DFT results

When orthorhombic Sc2SrO4 (Cmcm) is calculated with DFT-r2SCAN, the Fröhlich coupling constant α for electrons is 2.34, the polaron binding energy for electrons is 181 meV, the polaron effective mass m*p (electron) is 1.3 mₑ, the hole Fröhlich parameter αh is 5.13, the binding energy of the hole polaron is 416 meV and the average LO phonon energy is 75 meV.